Mg2SnSiN4 (space group I-4), Sb substituting for Sn, 1 in 4; DFT-PBEsol (remark: doubtful: it includes the strain energy of another functional's geometry); substitution energy 2.2 eV
Co<sub>2</sub>Nb (space group Fd-3m), vanadium-on-Nb substitution, on 1 of 8 sublattice sites; DFT-PBEsol; substitution energy 0.4 eV
anti-NiAs-type niobium nitride, O<sub>N</sub> center, on 1 of 18 sublattice sites; SevenNet-0 (machine-learned potential); substitution energy -1.1 eV
Al<sub>2</sub>Ga<sub>4</sub>InSb<sub>7</sub> (space group P1), Ge<sub>Al</sub> center (site 2 of 2), on 1 of 4 sublattice sites; MACE-MPA-0+D3(BJ) (machine-learned potential); substitution energy 0.8 eV
Al<sub>4</sub>P<sub>3</sub>As (space group Amm2), Te<sub>As</sub> center, doped at 1 in 4, biaxially strained by -1.2% in the (001) plane; DFT (LDA); substitution energy 1.1 eV
SiGe (space group P3m1), Bi<sub>Ge</sub> center (next to 4 Si), on 1 of 16 sublattice sites; DFT-PBE; substitution energy 1.4 eV
Ga<sub>3</sub>InO<sub>6</sub> (space group R3), Sc<sub>In</sub> center, on 1 of 4 sublattice sites; MACE-MPA-0 (machine-learned potential); substitution energy -4.8 eV
Hg<sub>3</sub>Cd<sub>3</sub>Se<sub>2</sub>Te<sub>4</sub> (space group P1), I<sub>Se</sub> center (site 1 of 2), on 1 of 4 sublattice sites; DFT-PBEsol; substitution energy 0.4 eV
GaLa<sub>6</sub>As (space group P4/mmm), Si<sub>As</sub> center, on 1 of 4 sublattice sites; PET-OMat-S (machine-learned potential); substitution energy 1.0 eV
GaAl<sub>3</sub>Sb<sub>2</sub>As<sub>2</sub> (space group Fmm2), Ge<sub>Ga</sub> center, on 1 of 4 sublattice sites; PBE+D3 (remark: doubtful: it includes the strain energy of another functional's geometry); substitution energy 1.0 eV
MoWO<sub>6</sub> (space group P4cc), Ta<sub>Mo</sub> center, on 1 of 4 sublattice sites; optB88-vdW (remark: doubtful: it includes the strain energy of another functional's geometry); substitution energy -1.4 eV
titanium diantimonide (TiSb<sub>2</sub>) (space group I4/mcm), Mg<sub>Ti</sub> center, on 1 of 8 sublattice sites; PET-OMat-S (machine-learned potential); substitution energy 1.0 eV
Ge<sub>5</sub>Si (space group I-4m2), B<sub>Si</sub> center, on 1 of 5 sublattice sites; revPBE (remark: doubtful: it includes the strain energy of another functional's geometry); substitution energy 1.0 eV
PtSeTe (space group P3m1), Al<sub>Pt</sub> center, on 1 of 9 sublattice sites; PBE+D3(BJ); substitution energy -0.2 eV
Ti<sub>2</sub>Zr (space group P-6m2), Mo<sub>Zr</sub> center, on 1 of 12 sublattice sites; rev-vdW-DF2 (remark: doubtful: it includes the strain energy of another functional's geometry); substitution energy 0.1 eV
Fe<sub>8</sub>NiCo<sub>3</sub> (space group Pm-3m), In<sub>Fe</sub> center, on 1 of 16 sublattice sites; PET-OMat-S (machine-learned potential); substitution energy -0.3 eV
Nb<sub>3</sub>B<sub>2</sub> (space group P4/mbm), W<sub>Nb</sub> center (6-fold site), on 1 of 18 sublattice sites; AM05 (remark: doubtful: it includes the strain energy of another functional's geometry); substitution energy 0.4 eV
PtSnS<sub>4</sub> (space group P-3m1), Bi<sub>Sn</sub> center, doped at 1 in 4, biaxially strained by +2% in the (0001) plane; rev-vdW-DF2 (remark: doubtful: it includes the strain energy of another functional's geometry); substitution energy 1.2 eV
NbTiB<sub>2</sub> (space group Amm2), Ta<sub>Ti</sub> center, on 1 of 7 sublattice sites; DFT (r2SCAN); substitution energy -0.1 eV
Zn<sub>3</sub>Mg<sub>2</sub>O<sub>5</sub> (space group C2/m), N<sub>O</sub> center (site 1 of 3), on 1 of 15 sublattice sites; SevenNet-0+D3(BJ) (machine-learned potential); substitution energy 4.1 eV
SnTiHf<sub>2</sub>O<sub>8</sub> (space group P2), H<sub>O</sub> center (site 4 of 4), on 1 of 32 sublattice sites; DFT-PBE; substitution energy 4.5 eV
GeSi<sub>2</sub>N<sub>4</sub> (space group Cc), Se<sub>N</sub> center (site 2 of 4), on 1 of 16 sublattice sites; DFT-PBE (remark: doubtful); substitution energy 5.0 eV
molybdenum (Mo), Ru<sub>Mo</sub> center, on 1 of 32 sublattice sites; DFT-PBEsol (remark: doubtful: it includes the strain energy of another functional's geometry); substitution energy 0.6 eV
TiHfSr<sub>2</sub>O<sub>6</sub> (space group I4/m), Pb<sub>Sr</sub> center, on 1 of 6 sublattice sites; DFT (LDA) (remark: doubtful: it includes the strain energy of another functional's geometry); substitution energy 4.4 eV
CoNiSi4 (space group P4/mmm), Au substituting for Ni, 1 in 4; PET-OMat-S (machine-learned potential); substitution energy 2.1 eV
Sn<sub>2</sub>STe (space group R-3m), P<sub>S</sub> center, on 1 of 7 sublattice sites; DFT-PBE (remark: doubtful: it includes the strain energy of another functional's geometry); substitution energy 1.1 eV
GaIn<sub>3</sub>P<sub>4</sub> (space group Amm2), Sn<sub>Ga</sub> center, doped at 1 in 4, biaxially strained by -0.75% in the (001) plane; rSCAN (remark: doubtful: it includes the strain energy of another functional's geometry); substitution energy 1.6 eV
TaWO4 (space group P-6m2), Sb substituting for Ta, 1 in 4; DFT (LDA) (remark: doubtful: it includes the strain energy of another functional's geometry); substitution energy 6.4 eV
AlGa<sub>2</sub>N<sub>2</sub>As (space group P3m1), Si<sub>N</sub> center (next to 4 Ga), on 1 of 8 sublattice sites; DFT-PBE (remark: doubtful: it includes the strain energy of another functional's geometry); substitution energy 1.4 eV
CSi<sub>3</sub> (space group R3m), Sb<sub>C</sub> center, on 1 of 7 sublattice sites; DFT-PBEsol (remark: doubtful); substitution energy 0.5 eV
Al<sub>2</sub>In<sub>3</sub>As<sub>5</sub> (space group Cm), Te<sub>As</sub> center (site 2 of 5), on 1 of 15 sublattice sites; DFT-PBE (remark: doubtful: it includes the strain energy of another functional's geometry); substitution energy 0.7 eV
β-brass (CuZn) (space group Pm-3m), Mg substituting for Zn, 1 in 16; DFT (r2SCAN); substitution energy 0.1 eV